{"compound": "Ca3InN3(0001) slab", "space_group": "P63/m", "system": "7.5 Å thick layer", "method": "rMS-RPBEl", "theoretical direct band gap [eV]": 1.256}